DFT results

Within r²SCAN+rVV10, the reaction CoCp(CO)2 → Co(C5H5)(CO)* + CO* (CoCp(CO)2 = dicarbonyl(cyclopentadienyl)cobalt) at a full inhibitor layer of acetylacetone (enol) (bound by Hacac → C5H7O2* + ½ H2; 2.5 per nm²) on Ru(0001) (clean surface) (surface cell area 1.57 nm²) (remark: not checked against measurements; the inhibitors move aside, over an unknown barrier) is found to have a reaction energy (from the separated reactants to the adsorbed products) of -1.86 eV.

the reaction Mo(N(CH3)2)* + H* → Mo* + HN(CH3)2* on Mo(110) was studied in optB88-vdW//rev-vdW-DF2 (remark: this method puts whole depositions too far uphill), where its reaction energy (each species adsorbed separately) equals 0.60 eV.

The reaction O-SiCl3* + NH3 → O-SiCl2(NH2)* + HCl (co-reactant's ligand exchange; following O-H* + SiCl4 → O-SiCl3* + HCl; the grafted Si is bonded to one O of the surface) on silanol-terminated SiO2(101) in the α-cristobalite structure, αOH = 4.9 OH/nm² (single silanols only) (1.63 nm² supercell) was studied in ωB97M-V//r²SCAN+rVV10 with a CCSD(T) cluster correction (remark: not checked against measurements), where its reaction energy (from the separated reactants to the separated products) equals 0.04 eV, its reaction energy (from the separated reactants to the adsorbed products, before desorption) equals -0.43 eV and its desorption energy of the gaseous product equals 0.46 eV.